Calculated properties

Task: estimate the r2SCAN meta-GGA result for Li3Fe2O5 [#71].
Answer: magnetic moment 0.0 μ_B/atom

Q: What does r2SCAN meta-GGA give for GaAlTe3 [#9]?
A: The magnetic moment is 0.0 μ_B/atom.

Task: estimate the r2SCAN meta-GGA result for TiNi3H4 [#221].
Answer: magnetic moment 0.0 μ_B/atom

Task: estimate the r2SCAN meta-GGA result for Zn3BeS4 [#25].
Answer: magnetic moment 0.0 μ_B/atom

Q: What does r²SCAN+rVV10 give for Gd3TiBi5 [#193] (remark: the magnetic order is undecided)?
A: The magnetic moment is 0.8 μ_B/atom.

Task: estimate the r²SCAN+rVV10 result for LaPd3 [#139].
Answer: magnetic moment 0.0 μ_B/atom

Task: estimate the r2SCAN meta-GGA result for Na2HgPb [#63].
Answer: magnetic moment 0.0 μ_B/atom

Task: estimate the r²SCAN+rVV10 result for ThGaH [#63].
Answer: magnetic moment 0.0 μ_B/atom

Task: estimate the r²SCAN+rVV10 result for Cs2Li6SeS3 [#8].
Answer: magnetic moment 0.0 μ_B/atom

Q: What does r²SCAN+rVV10 give for CaTlP [P4/nmm]?
A: The magnetic moment is 0.0 μ_B/atom.

Task: estimate the r2SCAN meta-GGA result for Hf2TaN4 [#12].
Answer: magnetic moment 0.0 μ_B/atom

Q: What does r²SCAN+rVV10 give for KIrTe2 [#164]?
A: The magnetic moment is 0.0 μ_B/atom.

Q: What does r²SCAN+rVV10 give for HfGeTe4 [#12]?
A: The magnetic moment is 0.0 μ_B/atom.

Task: estimate the r2SCAN meta-GGA result for ErSc3O6 [#206] (remark: 4f moments left out).
Answer: magnetic moment 0.0 μ_B/atom

Task: estimate the r²SCAN+D4 result for Hg2SO4 [#13].
Answer: magnetic moment 0.0 μ_B/atom

Task: estimate the r2SCAN meta-GGA result for Ba2(CN2)Br2 [C2/m].
Answer: magnetic moment 0.0 μ_B/atom

Task: estimate the r2SCAN meta-GGA result for ZnNi(CN)4 [P42/mmc].
Answer: magnetic moment 0.0 μ_B/atom

Q: What does DFT (PBEsol) give for MgGa2 [#74]?
A: The magnetic moment is 0.0 μ_B/atom.

Task: estimate the r²SCAN+D4 result for chalcopyrite AgGaSe2.
Answer: magnetic moment 0.0 μ_B/atom

Task: estimate the DFT (PBEsol) result for LaCoGeH [#129].
Answer: magnetic moment 0.0 μ_B/atom

Q: What does r²SCAN+rVV10 give for KTh2Se6 [#71]?
A: The magnetic moment is 0.0 μ_B/atom.

Task: estimate the r2SCAN meta-GGA result for LiAlS2 [P3m1].
Answer: magnetic moment 0.0 μ_B/atom

Q: What does r²SCAN+D4 give for Li4AlH3O2 [R-3m]?
A: The magnetic moment is 0.0 μ_B/atom.

Task: estimate the r2SCAN meta-GGA result for Pd2PbSb [#187].
Answer: magnetic moment 0.0 μ_B/atom